Computed values

crystal; symmetry; case; functional; remark; result
ZrO2; -; v_O-mediated F_O diffusion, monoclinic, charge state +1; RPA+ on r²SCAN's orbitals; this method missed its lab check; migration energy barrier Em within the (1 0 0) plane 2.57 eV
TiO2; -; v_O-mediated C_O diffusion, rutile, charge state 0; r²SCAN; "The test that the top is a first-order saddle didn't settle; this method missed its lab check"; barrier to long-range migration in 3D 1.47 eV
Si2N2O; -; C diffusing interstitially, orthorhombic, charge state -2; RPA+ on HSE06's orbitals; this method missed its lab check; [0 0 1] migration barrier 2.11 eV
SnO; P4/nmm; C diffusing interstitially, tetragonal, charge state -2; r²SCAN; In r2SCAN a form with the displaced host atom further from the guest, or the host further rearranged, lies up to 0.8 eV below the lowest compact form; "2D migration barrier in the (0 0 1) plane 1.30 eV; activation barrier for 3D migration (upper bound) 1.96 eV"